When an O atom (bonded to 2 In and 2 Zn; 2.68 Å from the defect) at an O vacancy with one H 3.3 Å away (charge -1; as H on metal; the missing O was bonded to 3 In and 1 Zn; the metals nearest to the vacant site are In at 1.7 Å, In at 2.1 Å, In at 2.5 Å, In at 2.7 Å and Zn at 3.7 Å) in amorphous InGaZnO_x (In/Ga/Zn molar ratio 3/1/2) is calculated with LAK on r²SCAN geometries (remark: such values missed their lab check; a learned potential made the glass; it may ionize in a larger cell; metals trap two of the electrons, and in HSE06 such forms are almost never as stable as charge +1), the ¹⁷O quadrupolar coupling constant C_Q is -2.93 MHz. We ran LAK on r²SCAN geometries on an O atom (bonded to 3 Ga; 3.70 Å from the defect) at an O vacancy holding two H (charge 0; as two H on metals; the missing O was bonded to 2 Ga and 1 Zn; nearest metals Ga at 1.7 Å, Ga at 1.9 Å, Zn at 2.0 Å, Ga at 3.0 Å and Ga at 3.2 Å) in amorphous Ga-Zn-O with Ga:Zn = 5:1 (remark: such values missed their lab check; a learned potential made the glass) and found that its ¹⁷O quadrupolar coupling constant C_Q is 5.37 MHz. When an O atom (bonded to 1 In and 3 Zn; 3.49 Å from the defect) (the higher in coupling of 2 such) at an O vacancy with one H 3.7 Å away (charge -1; as H on metal; the missing O was bonded to 2 In and 2 Zn; the metals nearest to the vacant site are Zn at 1.8 Å, In at 2.0 Å, Zn at 2.3 Å, In at 2.7 Å and In at 3.4 Å) in amorphous InGaZnO_x (In/Ga/Zn molar ratio 5/1/6) is calculated with LAK on r²SCAN geometries (remark: such values missed their lab check; a learned potential made the glass; it may ionize in a larger cell; metals trap two of the electrons, and in HSE06 such forms are almost never as stable as charge +1), the ¹⁷O quadrupolar coupling constant C_Q is 2.62 MHz. We ran r²SCAN on an O atom (bonded to 3 In; to 4 In without the defect; 1.76 Å from the defect) at an O vacancy (charge +2; the missing O was bonded to 4 In and 1 Zn; nearest metals Zn at 2.3 Å, In at 2.4 Å, In at 2.4 Å, In at 2.5 Å and In at 2.8 Å) in amorphous In-Zn-O with In:Zn = 2:1 (remark: such values missed their lab check; a learned potential made the glass; includes a lasting rearrangement of the glass) and found that its ¹⁷O quadrupolar coupling constant C_Q is 3.87 MHz and its ηQ is 0.51. We ran LAK on r²SCAN geometries on an O atom (bonded to 3 In at 2.06 to 2.13 Å) in amorphous InGaZnO_x (In/Ga/Zn molar ratio 3/1/1) (defect-free, melt-quenched sample 5) (remark: such values missed their lab check; a learned potential made the glass) and found that its ¹⁷O quadrupolar coupling constant C_Q is 2.30 MHz. We ran r²SCAN on an O atom (bonded to 1 In and 2 Zn; 3.03 Å from the defect) at interstitial H (charge -1; as a hydroxyl; nearest metals Zn at 2.5 Å, Zn at 2.5 Å, In at 2.7 Å, Zn at 2.7 Å and Zn at 2.8 Å) in amorphous InGaZnO_x (In/Ga/Zn molar ratio 1/1/4) (remark: such values missed their lab check; a learned potential made the glass; metals trap two of the electrons, and in HSE06 such forms are almost never as stable as charge +1; includes a lasting rearrangement of the glass) and found that its ¹⁷O quadrupolar coupling constant C_Q is 4.36 MHz and its ηQ is 0.30. When an O atom (bonded to 2 Ga and 1 Zn; 3.41 Å from the defect) at an O vacancy with one H 3.9 Å away (charge -1; as H on metal; the missing O was bonded to 2 Ga and 1 Zn; the metals nearest to the vacant site are Zn at 1.2 Å, Ga at 1.8 Å, Ga at 2.2 Å, Zn at 3.1 Å and Zn at 3.6 Å) in amorphous InGaZnO_x (In/Ga/Zn molar ratio 1/3/2) is calculated with r²SCAN (remark: such values missed their lab check; a learned potential made the glass; metals trap two of the electrons, and in HSE06 such forms are almost never as stable as charge +1; includes a lasting rearrangement of the glass), the ¹⁷O quadrupolar coupling constant C_Q is 4.92 MHz and the ηQ is 0.50. We ran r²SCAN on an O atom (bonded to 1 In and 3 Zn; 3.70 Å from the defect) at interstitial H (charge +1; as a hydroxyl; nearest metals Zn at 2.2 Å, In at 2.5 Å, In at 2.7 Å, Zn at 2.8 Å and Zn at 2.9 Å) in amorphous In-Zn-O with In:Zn = 1:2 (remark: such values missed their lab check; a learned potential made the glass) and found that its ¹⁷O quadrupolar coupling constant C_Q is 3.60 MHz and its ηQ is 0.69.